Computed values

Formula, Symmetry, Case, Theory, Remark, Formation energy [eV/atom]
Pd3InSn2, "P6/mmm, No. 191", P6/mmm order with 30% unlike pairs, BLYP, doubtful: it includes the strain energy of another functional's geometry, -0.3
Sr6TaO8, "Fm-3m, No. 225", -, SOGGA, -, -2.8
C5H7Br2N5, Pnma, -, rVV10, -, -0.3
Sr2GeO2Se2, "C2/m, No. 12", -, MACE-MPA-0 (machine-learned potential), -, -1.9
TaMoSSe3, P3m1, -, HSE06, doubtful: it includes the strain energy of another functional's geometry, -0.7
RhNiSi3Ge, P2/m, -, LDA, doubtful: it includes the strain energy of another functional's geometry, -0.4
CuSn, "P6/mmm, No. 191", -, MACE-MPA-0 (machine-learned potential), -, 0.1
Sr4Ni5Pd3Sn2Ge6, "Fmm2, No. 42", -, PBEsol, -, -0.6